Within r2SCAN+rVV10, the (110) facet of triclinic Cs4Te3S3 (P1) is found to have a specific surface energy of 0.28 J m-2.
Within HSE, cubic Cs16Pb4Hf3O12 (P-43n) is found to have a calculated energy gap of 2.33 eV.